At the DFT-r2SCAN level, tetragonal ZnPd₂Ti₂ in P4/mbm shows a 3d-projected local density of states at the Fermi level per eV per titanium atom of 0.91, a 4d-projected local density of states at the Fermi level per eV per palladium atom of 0.12 and a 3d-projected local density of states at the Fermi level per eV per zinc atom of 0.009. At the DFT-r2SCAN level, tetragonal AlVFe₂ in P4/mmm shows a 3d-projected local density of states at the Fermi level per eV per iron atom of 0.28, a 3d-projected local density of states at the Fermi level per eV per vanadium atom of 0.45 and a 3p-projected local density of states at the Fermi level per eV per aluminum atom of 0.026. At the DFT-r2SCAN level, orthorhombic AlZn₃Y₂ in Fmmm shows a 4d-projected local density of states at the Fermi level per eV per yttrium atom of 1.09, a 3d-projected local density of states at the Fermi level per eV per zinc atom of 0.016 and a 3p-projected local density of states at the Fermi level per eV per aluminum atom of 0.32. According to DFT-r2SCAN, tetragonal Ga₂NbZr₂ in P4/mbm has a 4d-projected local density of states at the Fermi level per eV per zirconium atom of 0.80, a 4d-projected local density of states at the Fermi level per eV per niobium atom of 1.50, a 4s-projected local density of states at the Fermi level per eV per gallium atom of 0.005 and a 4p-projected local density of states at the Fermi level per eV per gallium atom of 0.16.